| crystal | space group | system | method | remark | result |
|---|---|---|---|---|---|
| InPF₆ | R3̄m | - | HSE06 | - | electronic contribution to the dielectric constant 2.25; index of refraction 1.50; birefringence Δn 0.007; normal-incidence reflectivity from ε∞ 0.040; electronic polarisability 8.44 Å³ per formula unit |
| Cu₂S (copper(I) sulfide) | P4₃2₁2 | - | r2SCAN + SOC | The undoped crystal's own electrons and holes change the coefficient by 10 μV/K or more up to 10¹⁹ per cm³ at 900 K, and the second set's often at heavier doping and lower temperature too. Those values, of which some even have their sign reversed, hang on the gap, and on giving electrons and holes the same relaxation time. r2SCAN usually makes a gap too narrow. HSE06 gives these bands a gap of 1.73 eV | thermoelectric power of the undoped crystal parallel to the a axis at 600 K -558 μV K⁻¹; thermoelectric power of the undoped crystal parallel to the a axis at 900 K -381 μV K⁻¹; thermoelectric power of the undoped crystal parallel to the c axis at 600 K -554 μV K⁻¹; thermoelectric power of the undoped crystal parallel to the c axis at 900 K -390 μV K⁻¹ |
| β-ytterbium borate | - | at a temperature of 300 K | r²SCAN | - | median free path ℓ of the phonons that carry heat 29 nm; median group speed of heat-conducting phonon modes 2.8 km s⁻¹; median phonon lifetime (heat-carrying modes) 9.2 ps |
| TiSn9O20 | C2/m | electrons | r2SCAN + SOC | - | thermopower at 900 K for a doping level of 1e+18 cm⁻³ -470 μV K⁻¹; thermopower at 900 K for a doping level of 1e+19 cm⁻³ -276 μV K⁻¹; thermopower at 900 K for a doping level of 1e+20 cm⁻³ -111 μV K⁻¹ |
| ordered FeSe₁.₅S₀.₅ | Pm | at a temperature of 600 K | r²SCAN | - | median free path ℓ of the phonons that carry heat 23 nm; median group speed of heat-conducting phonon modes 3.3 km s⁻¹; median phonon lifetime (heat-carrying modes) 6.9 ps |
| SrVMoO6 | P1 | - | r2SCAN+U | - | ω_max 839 cm-1; highest long-wavelength LO phonon frequency ωLO 839 cm-1; ⟨ωph⟩ 368 cm-1; Debye temperature from the first moment of the phonon density of states 705 K; largest gap in the phonon spectrum 19 cm-1; zero-point vibrational energy (ZPVE) 68.4 meV per atom |
| SrTa2O6 | C2/m | at 300 K | r²SCAN | - | upper cut-off frequency enclosing 50% of the integrated spectral thermal conductivity κ(ω) 56 cm-1; upper cut-off frequency enclosing 90% of the integrated spectral thermal conductivity κ(ω) 238 cm-1 |
| AgCuIn₂S₄ | I4̄ | CB electrons | HSE06 + SOC | - | peak thermoelectric power factor per relaxation time at room temperature 1.5 ×10¹⁰ W/(m K² s); peak thermoelectric power factor per relaxation time at 600 K 4.2 ×10¹⁰ W/(m K² s); peak thermoelectric power factor per relaxation time at 900 K 7.5 ×10¹⁰ W/(m K² s) |